## clean W(110), reaction C4H11OSi* + H2O → SiMe3(OMe) + OH* at a full inhibitor layer of methoxytrimethylsilane (bound by SiMe3(OMe) → SiC4H11O* + ½ H2; 2.7 per nm²), 1.48 nm² cell, gas at 10 Pa
transition-state theory on rev-vdW-DF2//r²SCAN+rVV10 results
remark: r2SCAN+rVV10 missed its lab check on layers' densities and losses; some of the layer's molecules broke further as it was packed; the loss may only thin the layer
log10 of the net rate per site in s⁻¹, ignoring competing reactions (150 °C): -2.8
log10 of the net rate per site in s⁻¹, ignoring competing reactions (250 °C): -2.4
log10 of the net rate per site in s⁻¹, ignoring competing reactions (350 °C): -2.1
log10 of the net rate per site in s⁻¹, ignoring competing reactions (450 °C): -1.8

## pair of neutral Mo and Cs atoms in vacuum, lowest electronic state found, head-on collision, by centre-of-mass energy
scalar-relativistic CCSD(T) results
remark: not checked against measurements
distance of closest approach (at 30 eV): 1.565 Å
distance of closest approach (at 100 eV): 1.260 Å
distance of closest approach (at 300 eV): 0.983 Å
distance of closest approach (at 1000 eV): 0.715 Å
distance of closest approach (at 3000 eV): 0.513 Å

## Ag at a Σ17(530)[001] STGB of bcc Mo, substituting for Mo 3.0 Å from the boundary plane, one solute atom per 0.87 nm²
r2SCAN results
remark: this method missed its lab check
segregation energy from a substitutional site in bulk Mo (negative if bound): -0.75 eV

## 2H-molybdenum disulfide, Ru interstitial defect (Ruᵢ)
r²SCAN+rVV10 with HSE06 band edges results
remark: a lower state may be missing
zero phonon line (hole capture at charge -1): 0.82 eV
relaxation energy (hole capture at charge -1): 0.06 eV
emission width at 300 K (hole capture at charge -1): 0.13 eV

## rutile titanium dioxide, Ag interstitial defect (Agᵢ)
r²SCAN with HSE06 band edges results
remark: a lower state may be missing; a charge may not be stable; the guest may have taken a host atom's site
zero phonon line (electron capture at charge +2): 1.90 eV
relaxation energy (electron capture at charge +2): 0.69 eV
mean phonon energy (electron capture at charge +2): 61 meV
lower bound on the Huang Rhys factor (electron capture at charge +2): 11.2
classical barrier to nonradiative capture (electron capture at charge +2): 0.53 eV
emission width at 300 K (electron capture at charge +2): 0.53 eV

## Cu2GeS3 (Imm2), r2SCAN structure, axes a < c < b
r²SCAN + SOC results
remark: its Fermi surface is small, so slight doping could change this greatly; it has a gap, or nearly one, in some functional, so may be no metal
mean Fermi velocity: 2.29 ×10⁵ m/s

## low-cristobalite SiO₂(101) surface with 4.9 F per 100 Å², etch step (*O)SiF3 + CF4(g) → *OCF3 + SiF4(g) (CF4 breaking the last Si-O back bond; once the site has reacted with 2 HF), 1.63 nm² cell
transition-state theory on HSE06-D3(BJ)//r²SCAN+rVV10 results
remark: r2SCAN+rVV10 missed its lab check on barriers
log10 of the rate of crossing the barrier in s⁻¹ (from the gas at 1 Torr, per free site, 25 °C): -63.0
log10 of the rate of crossing the barrier in s⁻¹ (from the gas at 1 Torr, per free site, 250 °C): -35.5
log10 of the rate of crossing the barrier in s⁻¹ (from the gas at 1 Torr, per free site, 600 °C): -20.6

## gas-phase ligand exchange Ru(EtCp)2 + Al(CH3)3 → Ru(EtCp)(CH3) + Al(EtCp)(CH3)2
ωB97X-D3(BJ) results
Ru-C distance (reacting bond in the first reactant): 2.16 Å
Ru-C Mayer bond order (reacting bond in the first reactant): 2.42
Hirshfeld charge on the Ru in the first reactant: 0.30 e
Al-C distance (reacting bond in the second reactant): 1.96 Å
Al-C Mayer bond order (reacting bond in the second reactant): 1.05
Hirshfeld charge on the Al in the second reactant: 0.59 e

## bixbyite In2O3 (Ia-3), N on O's site
r2SCAN results
remark: the spin is unsure; this charge state isn't settled
local moment on the N atom (charge +3, in its PAW sphere): 0.85 μB
local moment on the N atom (charge +2, in its PAW sphere): 0.44 μB
local moment on the N atom (charge 0, in its PAW sphere): 0.52 μB

## silicon-I, Au-N pair (AuSi–NSi), charge 0, spin 1, about C3v symmetry, nucleus: Si with 4 Si at 2.34 to 2.36 Å, 3.84 Å from the atom with the most spin, mean of 6 alike
HSE06 results
remark: the ground state is unsure; the isotropic part lacks core polarization
isotropic ²⁹Si hyperfine coupling a: -8.07 MHz
axial ²⁹Si hyperfine coupling b (A∥ = a + 2b): -2.12 MHz

## oxygen vacancy near the a-Al₂O₃/a-SiO₂ interface, 5.2 Å into the amorphous Al2O3 from interface 1, at a site bonded to 4 Al
HSE06 results
remark: one site in one model
net spin moment (charge state 0): 0.00 μB
shortest distance across the vacancy, Al-Al (charge state 0): 2.73 Å

## TiCl₂(OSiH₃)⁺ + Cl + 2e⁻ channel in electron ionization of gaseous TiCl₃(OSiH₃)
PBE0-D3(BJ)//ωB97X-D3(BJ) results
remark: not checked against measurements
thermochemical threshold energy at 0 K: 12.22 eV

## Hf₀.₅Zr₀.₅O₂ with the monoclinic P21/c structure and 6.25% cationic substitution by Si, clamped to the polar phase's (001) plane at +3% biaxial strain, in its own lowest orientation, one quasi-random Hf15Zr15Si2O64 cell
r2SCAN results
remark: not checked against measurements
shortest edge of the pseudocubic cell: 5.113 Å
middle edge of the pseudocubic cell: 5.185 Å
longest edge of the pseudocubic cell: 5.479 Å

## gaseous GeH3(SiMe3), name: (trimethylsilyl)germane
B2GP-PLYP-D3(BJ)//ωB97X-D3(BJ) results
vertical ionization energy: 9.42 eV

## gas-phase reaction Si(CH3)3(NHSi(CH3)3) + cyclo[NHSiH2NHSiH2] → Si(CH3)3(NHSiH2NHSiH2NHSi(CH3)3), second reactant: a molecular model of a silazane ring of two Si; surface modeled: silicon nitride
ωB97X-D3(BJ) results
Si-N distance (reacting bond in the first reactant): 1.73 Å
Si-N Mayer bond order (reacting bond in the first reactant): 1.08
Hirshfeld charge on the Si at the reaction site in the first reactant: 0.42 e

## adatom of hydrogen on the (111)-oriented copper surface, the most weakly bound atom of an adsorbed layer of 15.8 H atoms/nm² (8 per cell), with the others left on the surface, most stable site
rev-vdW-DF2 results
largest displacement of a host atom (in the cell, from all its H atoms together): 0.13 Å
strain energy of the host lattice (in the cell, from all its H atoms together): 0.17 eV

## gas-phase dissociative electron attachment e⁻ + TeCl(NMe2) → Te(NMe2)⁻ + Cl
r²SCAN-D4//ωB97X-D3(BJ) results
remark: not checked against measurements
thermochemical threshold energy at 0 K: 1.21 eV

## single H₂ molecule on freestanding graphene with a pore formed by removing one six-carbon ring and capping each of the 6 edge atoms with one H, at the transition state for passing through
r²SCAN+rVV10 results
distance of its centre of mass from the sheet's mid-plane: 0.00 Å
lateral distance of its centre of mass from the defect's centre: 0.00 Å
acute angle between the molecule's axis and the sheet's normal: 27 degrees
Bader charge of the molecule: 0.02 e
shortest distance from the molecule's H to the sheet's H: 1.86 Å
H-H bond length in the molecule: 0.738 Å

## a 5-atom Ti cluster on bare TiN(111), ending in Ti, lowest form found, unreacted with the surface
RPBE results
remark: the same calculation in r2SCAN+rVV10 missed its lab check; the slab's magnetism may be an artefact
energy per atom relative to the bulk metal: 0.25 eV
binding energy per atom against free atoms (positive if bound): 4.56 eV
energy to split into adsorbed clusters of 3 and 2 atoms: 0.93 eV

## clean Ru(0001), band of the C-H stretch of CH3 bonded to Ru and Si (the highest in wavenumber of 3 such; 2 modes per cell) at the reacting site before the step Cl* + SiMe3* → SiMe3Cl (earlier: SiMe3Cl dissociates at its bond to Cl), 1.0 nm² cell
r²SCAN+rVV10 results
remark: such values missed their lab check in r2SCAN+rVV10
harmonic wavenumber (intensity-weighted mean): 3022 cm-1
anharmonic wavenumber (Morse estimate): 2892 cm-1
harmonic wavenumber with D in place of H: 2193 cm-1

## freestanding (112)-oriented tetragonal HfO₂ (P42/nmc) thin film with a thickness of 8 cation layers, indexed on a 3.6 × 3.6 × 5.2 Å cell, with 3 HCl taken up on each face per 36 Å² cell
PBEsol on r²SCAN+rVV10 geometries results
remark: not checked against measurements; it may have no barrier to the lower form; only metastable
surface energy (mean of both faces, relative to the crystal and free HCl at 0 K): -0.27 J/m2
energy relative to the bulk monoclinic (P21/c) phase and free HCl at 0 K: 57.8 meV per cation
energy change from the bare film (per HCl taken up, negative if favorable): -1.494 eV

## S substituting for one Al atom at a depth of 4.0 Å in Al-terminated Al₃Ta(110)
rev-vdW-DF2 results
remark: this method missed its lab check on pure metals
substitution energy (S taken from gaseous H2S minus H2, Al returned to solid Al): 1.20 eV

## rutile TiO₂ with 4 Ti replaced by Al and 4 by Ta in a supercell of 8 formula units, lowest arrangement found, stress-free, space group P-421m, the ideal rutile cell's axes a ≤ b, single domain at 0 K and fixed strain
PBEsol results
remark: the same calculation in r2SCAN+rVV10 missed its lab check; undoped rutile TiO2 comes out much too soft
permittivity between fields of ±1 MV/cm (along b): 32.7
polarization induced by 1 MV/cm (along b): 2.80 μC/cm²
energy density stored at 1 MV/cm (along b): 1.40 J/cm³

## initially bare wurtzite ZnO(10-10) with 0.7 O per 100 Å² replaced by S, 1.34 nm² cell
r²SCAN+rVV10 results
number of broken back bonds in the cell: 0.0